With HSE06+D3, we obtain for P4Se3S3 (P21) a theoretical band gap of 3.02 eV.
With HISS, we obtain for Sc4Zr5 (110) (I4/mmm) (13.5 Å thin film) a theoretical band gap of 0.00 eV.
Calculations on a (110)-oriented slab of MgTiZn2 (approx. thickness 9 Å, Al instead of the outermost Mg) with r2SCAN meta-GGA yield a theoretical band gap of 0.00 eV.
With HSE06 hybrid DFT, we obtain for Zr2PtSi2 (100) (P4/mbm) (12.7 Å thin film) a theoretical band gap of 0.00 eV.
Calculations on the (11-20) surface of RbK3Na2As2 (P3m1) (13.3 Å film) with HLE16 yield a theoretical band gap of 0.57 eV.
Calculations on Cs2ThH2S4 (110) (P-1) (9.8 Å thin film) with HSE06 hybrid DFT yield a theoretical band gap of 3.60 eV.
Calculations on the (100) surface of BaIrGe (P4/nmm) (10.5 Å film) with DFT-LDA yield a theoretical band gap of 0.00 eV.
Calculations on SrAu3Sn2 (100) (C2/m) (8.3 Å thin film) with HISS yield a theoretical band gap of 0.00 eV.
Calculations on a (10-10) film of Mg3Y3Ir2Au (about 13 Å thick (on the ordered crystal's own axes), with La for the outermost Y) with HSE06 hybrid DFT yield a theoretical band gap of 0.00 eV.
With HSEsol, we obtain for a (110)-oriented slab of Ti3WRu2 (approx. thickness 9 Å, Pt instead of the outermost Ru) a theoretical band gap of 0.00 eV.
Calculations on Mn3Fe8Si5 (Pm-3m) with HSE06 hybrid DFT yield a theoretical band gap of 0.00 eV.
With DFT (PBEsol), we obtain for SnGe2C2Si7 (Cm) a theoretical band gap of 0.00 eV.
With r2SCAN+SOC, we obtain for the (100) surface of AuAl (P4/nmm) (10.6 Å film) a theoretical band gap of 0.00 eV. In experiments on bulk AuAl (phase not stated), the band gap is 0 eV (metallic, no gap).
Calculations on a (010)-oriented slab of Ca3PdCu (slab thickness of about 8 Å, indexed in the ordered cell, Ca atoms nearest the surface replaced with Ba) with DFT (PBEsol) yield a theoretical band gap of 0.00 eV.
With HSE06 hybrid DFT, we obtain for Tb2B2C3 (Cmmm) a theoretical band gap of 0.00 eV.
Calculations on Ca3Pt2Au (100) (Cmmm) (4.9 Å thin film) with DFT (PBEsol) yield a theoretical band gap of 0.00 eV.
With DD-r2SCANH, we obtain for Ta4Pt4AlIn3 (P-43m) a theoretical band gap of 1.37 eV.
Calculations on Ni4Al (001) (Imma) (17.8 Å thin film) with HSE06 hybrid DFT yield a theoretical band gap of 0.00 eV.
With HSE06 hybrid DFT, we obtain for the (100) surface of YRuSi (P4/nmm) (14.6 Å film) a theoretical band gap of 0.00 eV.
With r2SCAN+D3(BJ), we obtain for the (100) surface of Cd3Zn2S5 (Imm2) (7.9 Å film) a theoretical band gap of 2.35 eV.
Calculations on NbCo3C4 (Pm-3m) with HSE06 hybrid DFT yield a theoretical band gap of 0.00 eV.
With HSE06 hybrid DFT, we obtain for La4AuAg2Ga (11-20) (R-3m) (7.9 Å thin film) a theoretical band gap of 0.00 eV.
Calculations on MnFeGe (001) (Pnma) (11.2 Å thin film) with HISS yield a theoretical band gap of 0.00 eV.
Calculations on Zr5W (P-1) with HSE06 hybrid DFT yield a theoretical band gap of 0.00 eV.